Formula & Space group & Theory & B0 [GPa] \\
\hline
KFeCl₃ & C2/m & SevenNet-0 (machine-learned potential) & 11 \\
TiCoSi & P2₁/m & DFT-PBEsol & 196 \\
CoPt₂Ni₂ & R3m & MACE-MPA-0 (machine-learned potential) & 221 \\
Pd₆Pt₂In & Immm & DFT (r2SCAN) & 193 \\